Calculated properties

Compound; Symmetry; Case; Method; Remark; Result
α-cristobalite SiO2(101) slab with single (Q3) silanols at a coverage of 4.9 nm⁻²; -; "O atom (in BrHOSb; bonded to H and Sb; accepting an H bond from O, donating an H bond to O) of the adsorbed product of the step O-SbBr2* + H2O → O-SbBr(OH)* + HBr (earlier: SbBr3 binds at O-H and loses Br as HBr), coverage 0.61 per nm²"; r²SCAN on r²SCAN+rVV10 geometries; the product may have lower forms; O Bader charge (ground state) -1.28 e
monoclinic zirconia; P21/c; Ta-Y pair (Ta_{Zr}–Y_{Zr}), charge +1, spin 1/2, about C1 symmetry; DD-PBE0 on HSE06 geometries; -; "total spin population on the O atoms 1.04 electrons; total spin population on the Ta atoms 0.00 electrons; total spin population on the Y atoms -0.01 electrons; total spin population on the Zr atoms -0.04 electrons"
additional N atom in a-Mo2C; -; mean over cells, without zero-point energy; RPBE on rescaled r²SCAN geometries; "not checked against measurements; a most stable site has a host atom moved to another place, and a lower one may have been missed; a cell of the glass isn't fully settled; a learned potential made the glass"; E_sol (most stable site, per atom, vs. N2 gas) -0.67 eV
clean Ru(0001); -; "band of the O-C stretch of CH2 bonded to O and Ru (mixed with the wag of CH2 bonded to O and Ru; one mode per cell) at the reacting site after the step OMe* → H2C=O* + H* (earlier: OMe is adsorbed alone), 1.0 nm² cell"; PBEsol; the product may have lower forms; mean internuclear distance r of the bonds taking part in the stretch 1.399 Å
amorphous Al2O3 with 7.2 OH groups/nm²; -; C atom (bonded to 3 H and Hf) of intact adsorbed Hf(MeCp)2Me(OMe), coverage 0.45 per nm²; r²SCAN ΔSCF on r²SCAN+rVV10 geometries; "not checked against measurements; one small patch, and a learned potential made the glass; the surface is metastable, as it has a lower form; a bond of the surface opens"; "core-level C 1s binding-energy shift (relative to C bonded to 3 H and Hf in gaseous Hf(MeCp)2Me(OMe)) -0.47 eV; initial-state part of the C 1s shift (relative to C bonded to 3 H and Hf in gaseous Hf(MeCp)2Me(OMe)) 0.16 eV; final-state (screening) part of the C 1s shift (relative to C bonded to 3 H and Hf in gaseous Hf(MeCp)2Me(OMe)) -0.63 eV"
amorphous In-Ga-Zn oxide (In:Ga:Zn = 2:3:1); -; "Ga atom (bonded to 5 O; 3.54 Å from the defect) at an O vacancy holding one H (charge +1; as H on metal; the missing O was bonded to 1 In, 2 Ga and 1 Zn; nearest metals Ga at 2.0 Å, Zn at 2.1 Å, In at 2.3 Å, Ga at 2.4 Å and Ga at 3.4 Å)"; r2SCAN; "not checked against measurements; a learned potential made the glass; includes a lasting rearrangement of the glass; without the cell's charged background, about 0.2 eV higher per unit of positive charge; with the core hole its sign may differ"; "Ga 1s binding energy shift without final-state effects, relative to the Ga average in the defect-free film 0.08 eV; initial-state gallium 1s core-electron binding energy minus that of the same atom without the defect -0.13 eV"
F_i in a-In-Ga-Zn-O (In:Ga:Zn = 1:1:2); -; mean over sites; r²SCAN + transition-state theory; "a learned potential made the glass; not checked against measurements; a lower hop is often missed; one hop doesn't show how mobile it is"; "log10(rate/s⁻¹) of the lowest-barrier F hop to a new site, q = -1, T = 100 °C -2.0; log10(rate/s⁻¹) of the lowest-barrier F hop to a new site, q = -1, T = 250 °C 2.3; log10(rate/s⁻¹) of the lowest-barrier F hop to a new site, q = -1, T = 400 °C 4.6"
bare C54-TiSi2(001); -; "N atom (in C2H6N; bonded to 2 C, and to Ti of the surface) of reacted Ta(NMe2)5 (split into C8H24N4Ta (on Si and Ti) and C2H6N (on Ti)), coverage 0.64 per nm²"; r²SCAN ΔSCF on r²SCAN+rVV10 geometries; "not checked against measurements; the thin slab distorts; the surface is metastable, as it has a lower form; other products may be lower"; "core-level N 1s binding-energy shift (relative to N bonded to 2 C and Ta in gaseous Ta(NMe2)5, a mean over 5 such atoms, after adding the adsorbate-free surface's work function) -1.48 eV; initial-state part of the N 1s shift (relative to N bonded to 2 C and Ta in gaseous Ta(NMe2)5, a mean over 5 such atoms, after adding the adsorbate-free surface's work function) 0.73 eV; final-state (screening) part of the N 1s shift (relative to N bonded to 2 C and Ta in gaseous Ta(NMe2)5, a mean over 5 such atoms, after adding the adsorbate-free surface's work function) -2.21 eV"
cyclo[CH2CH2CH2CH2CH2CH2CH2CH2]* + * → cyclo[CH2CH2CH2CH2CH2CH2CH2CH]* + H* over Rh(100); -; -; RPBE//rev-vdW-DF2; not checked against measurements; reaction energy with each species adsorbed separately 0.22 eV
Hf0.5Zr0.5O2:(Sc,V) in the polar Pca2₁ phase, on 9.38% and 9.38% of cation sites respectively; -; stress-free, one quasi-random Hf13Zr13Sc3V3O64 cell, single domain, axis 1 the long one and 3 along the polarization as counted from fluorite; r2SCAN; "not checked against measurements; uncertain, as one strain is very soft; functionals disagree widely"; 33 component of the piezoelectric strain tensor d -1.2 pm/V
amorphous In-Ga-Zn oxide (In:Ga:Zn = 3:1:1); -; "In atom (bonded to 5 O; 3.74 Å from the defect) at an O vacancy holding two H (charge +2; as one H on metal and a hydroxyl; the missing O was bonded to 3 In and 1 Zn; nearest metals In at 2.1 Å, In at 2.2 Å, Zn at 2.7 Å, In at 2.7 Å and Zn at 2.9 Å)"; r2SCAN; "such values missed their lab check, which had only other elements; a learned potential made the glass"; "C_Q(¹¹⁵In) -225 MHz; η (EFG) 0.64"
Ni single adatom on anatase TiO2 (101), no adsorbates; -; -; rev-vdW-DF2; "the same calculation in r2SCAN+rVV10 missed its lab check on metal adatoms; the adatom is metastable, as it's lower once it enters or rearranges the surface; it lies within the top layers, so is no ordinary adatom; the program warned about an electronic state"; atomic adsorption energy with respect to the isolated atom (negative means binding) -3.032 eV
the reaction N2H4* + I* → NH2NH* + HI* on Mo(110) precovered with 5.3 I per nm²; -; 1.12 nm² cell; rev-vdW-DF2; "this method missed its lab check on clean surfaces' barriers; the barrier may be too high, as the path starts above the reactants' lowest state"; "Ea,rev (from separately adsorbed products) 0.94 eV; ΔEa,app (covered − clean), with gas-phase reference states 1.01 eV"
β-Si3N4(0001), 6.0 nm⁻² NH2 + 6.0 nm⁻² NH, + 5.3 nm⁻² HCl; -; one impact of a neutral 25 eV Ar atom, incident along the normal, on a line that passes 1.56 Å from Cl 2.5 Å above the top and 0.60 Å from H 0.7 Å above the top, slab at 0 K, depths below the host's highest atom, negative above it; r²SCAN molecular dynamics; one trajectory, not a mean; "nearest-neighbor distance dNN of the projectile at 1.2 fs 3.67 Å; nearest-neighbor distance dNN of the projectile at 7.1 fs 3.09 Å; nearest-neighbor distance dNN of the projectile at 13 fs 2.56 Å; nearest-neighbor distance dNN of the projectile at 19 fs 2.15 Å; nearest-neighbor distance dNN of the projectile at 25.3 fs 2.02 Å; nearest-neighbor distance dNN of the projectile at 32.1 fs 2.28 Å"
a bilayer of GaSe-type Ga2SeTe (Te-Ga-Ga-Se from the bottom) on SnSe2 in AbC CbbC stacking; -; sites lettered from the bottom, anions in capitals, strained to a common lattice; HSE06-D3(BJ) on r²SCAN+rVV10 geometries; not checked against measurements; change in electrostatic potential from the bottom vacuum to the top vacuum -282.6 mV
w-aluminum nitride; -; Be-vacancy pair (Be_{Al}–V_{N}), charge -1, spin 1/2, about Cs symmetry, nucleus: N with 4 Al at 1.87 to 1.92 Å, 3.66 Å from the atom with the most spin, mean of 2 alike; HSE06; the sign means little, as η is near 1; "¹⁴N quadrupole coupling constant e²qQ/h -0.24 MHz; quadrupole asymmetry parameter 0.90"
α-quartz germanium dioxide; P3121; Al on the Ge site (Al_{Ge}), net spin 2 μB at charge +1 and 1 μB at charge 0, in a metastable form at charge 0; r2SCAN; "one charge would lose its carrier to a band; this method missed its lab check"; "E(+/0) - E_VBM -0.09 eV; E_CBM - E(+/0) 4.31 eV"
cubic boron nitride; -; antisite N on the B sublattice (N_{B}), charge -1, spin 1/2, about Cs symmetry, nucleus: B with 4 N at 1.54 to 1.56 Å, 4.23 Å from the atom with the most spin, mean of 2 alike; r²SCAN on HSE06 geometries; in a test radical the isotropic part was over 25% off the all-electron value; "a_iso(¹¹B) 2.78 MHz; b(¹¹B) (A∥ = a + 2b) 0.93 MHz"
the gas-phase abstraction Pt(MeCp)(CH3)3 + CF3 → Pt(cyclo[C(CH2)CHCHCHCH])(CH3)3 + CHF3; -; -; PW6B95-D3(BJ)//ωB97X-D3(BJ); the same calculation in ωB97M-V missed its lab check on transition metals' reaction enthalpies; ΔrH(298 K) -58.5 kJ/mol
the reaction Co(EtCp)2(g) + Si2Cl6(g) + 8 H2(g) → CoSi2(s) + 7 C2H4(g) + 6 HCl(g); -; -; rev-vdW-DF2; this method missed its lab check, putting depositions too far uphill; "reaction energy (electronic) 4.90 eV; reaction free energy at 200 °C with each gas at 1 bar 2.32 eV; reaction free energy at 300 °C with each gas at 1 bar 1.68 eV; reaction free energy at 400 °C with each gas at 1 bar 1.07 eV"
Zn on Si's site near the interface of pseudomorphic Si0.75Ge0.25 on Si(001); -; 2.0 Å into the Si0.75Ge0.25 from interface 1, at a site bonded to 4 Si; HSE06; "one site in one model; this method missed its lab check"; "ε_vert(0→-1) − E_VBM(Si0.75Ge0.25) 0.10 eV; E_relax after vertical transition (0 → -1) 0.05 eV; ΔQ between the relaxed geometries of charge states 0 and -1 1.2 amu^½ Å"
rhombohedral GeTe (germanium telluride); R3m; polar rhombohedral structure, in biaxial tension in (10-10), equal strains in the plane, free along its normal; r2SCAN; past the first instability in r2SCAN; "average in-plane true stress at 18% biaxial strain 3.80 GPa; average in-plane true stress at 20% biaxial strain 3.73 GPa; average in-plane true stress at 22% biaxial strain 3.65 GPa"
HF2⁻-mediated Si–O bond scission in aqueous SiF3-OSn(OH)3 (a molecular model of tin silicate); -; 3 further explicit waters, etchant at 1 mol/L, associative path; ωB97M-V/SMD//B3LYP-D4; "this method missed its lab check; includes the metal's uptake of water; the metal may hold too few waters; forms with a further bridge, which can be much lower, were left out"; "Eel(INT3, adduct) − Eel(separated reactants) -166.7 kJ/mol; electronic energy of the fourth TS, with 2 H atoms transferred, relative to separated reactants -157.4 kJ/mol; electronic energy of INT4 (adduct) relative to the separated reactants -157.5 kJ/mol; electronic energy of the fifth transition state (Si–O bond breaking) relative to the isolated reactants -133.1 kJ/mol; ΔE_elec of the product complex vs. separated reactants -183.6 kJ/mol"
amorphous In-Ga mixed oxide with a molar In-to-Ga ratio of 1:5; -; O atom (neighbours Ga at 1.89 Å (which has 4 O), Ga at 1.93 Å (5 O), In at 2.25 Å (6 O), Ga at 2.26 Å (5 O)), defect-free, quenched sample 6, 1 eV broadening, energy scale calibrated to ZnO's measured peak; LAK with a full core hole on r²SCAN geometries; "such values missed their lab check; a learned potential made the glass"; "rising-edge energy at 0.25 Mb in the O K-edge absorption spectrum 532.74 eV; O K-edge XAS centroid (528–548 eV) 538.55 eV; energy position of peak 1 of 3 in the O K-edge X-ray absorption near-edge structure 534.4 eV; E_peak (O K-edge XAS, 2nd of 3 peaks) 537.8 eV; energy of the 3rd of 3 peaks in the O K-edge XAS spectrum 540.1 eV"